The (310) surface of zircon-type LuVO4 in I41/amd was studied in r2SCAN, where its surface energy equals 0.8 J/m2.

The (011) surface of rosickyite (S) was studied in r²SCAN+rVV10, where its surface energy equals 0.1 J/m2.

The (01-11) surface of TiV2O3 in P-3m1 was studied in r2SCAN, where its surface energy equals 1.4 J/m2.

The (10-11) surface of CaSn2S2 in P-3m1 was studied in r²SCAN+rVV10 (remark: perhaps lowered by a distortion), where its surface energy equals 0.5 J/m2.

The (11-20) surface of InGeS in P3m1 was studied in r²SCAN+rVV10, where its surface energy equals 0.7 J/m2.

Within r2SCAN, the (11-20) surface of La6Ni6P16S in R3m (spin-unpolarized) (remark: perhaps lowered by a distortion) is found to have a surface energy of 1.0 J/m2.

Within r2SCAN, the (101) surface of Ta2N in P42/mnm (remark: perhaps lowered by a distortion) is found to have a surface energy of 2.3 J/m2.

The (210) surface of CsTl3Sn4S6 in P-1 was studied in r²SCAN+rVV10, where its surface energy equals 0.3 J/m2.

Within r2SCAN, the (10-10) surface of wurtzite InN in P63mc is found to have a surface energy of 1.4 J/m2.

The (120) surface of CsVO3 in Pbcm was studied in r2SCAN, where its surface energy equals 0.2 J/m2.

Within r²SCAN+rVV10, the (010) surface of KMg2BiSe in P21/c is found to have a surface energy of 0.5 J/m2.

Within r2SCAN, the (102) surface of Hg3Be4Te7 in C2 is found to have a surface energy of 0.3 J/m2.

The (101) surface of TiMoGeSi3 in P4mm was studied in r2SCAN, where its surface energy equals 1.9 J/m2.

Within r²SCAN+rVV10, the (113) surface of Ti2Co2SnTe in P-4m2 (spin-unpolarized) is found to have a surface energy of 2.2 J/m2.

Within r²SCAN+U, the (001) surface of Ba2CaWO6 in I4/m is found to have a surface energy of 1.1 J/m2.

The (001) surface of Ba2La2Sc2HfRu2As2O8 in I4/mmm was studied in r2SCAN, where its surface energy equals 1.0 J/m2.

Within r²SCAN+rVV10, the (100) surface of BaCuSbF in P4/nmm is found to have a surface energy of 0.7 J/m2.

Within r2SCAN, the (211) surface of Zr6InSb in Pm-3 is found to have a surface energy of 1.5 J/m2.

Within r2SCAN, the (111) surface of Be2GeN2 in Cmc21 is found to have a surface energy of 1.6 J/m2.

Within r2SCAN, the (312) surface of ErZr2TaRu4 in P4/mmm is found to have a surface energy of 2.3 J/m2.

The (310) surface of FePd4 in I4/m was studied in r2SCAN, where its surface energy equals 1.7 J/m2.

The (310) surface of CuPd2O3 in Cccm was studied in r²SCAN+rVV10, where its surface energy equals 1.6 J/m2.

Within PBEsol, the (100) surface of Hf3TiN4 in Pm-3m is found to have a surface energy of 1.6 J/m2.

The (110) surface of Ir2GeSiP2 in Pm was studied in r2SCAN (remark: may be polar), where its surface energy equals 1.5 J/m2.